Simulation summary

crystal & system & method & remark & smallest-magnitude principal value of the ¹³⁹La hyperfine tensor [MHz] & intermediate-magnitude principal value of the ¹³⁹La hyperfine tensor [MHz] & largest-magnitude principal value of the HFC tensor A(¹³⁹La) [MHz] \\
\hline
A-lanthanum oxide & (Ge$_{\mathrm{La}}$ + V$_{\mathrm{O}}$) complex, charge 0, spin 1/2, on the O site with 4 La at a mean 2.39 Å, about Cs symmetry, nucleus: La with 7 O at 2.34 to 2.94 Å, 3.89 Å from the atom with the most spin, mean of 2 alike & HSE & this charge is never the stable one; the isotropic part lacks core polarization & 5.31 & 5.49 & 12.8 \\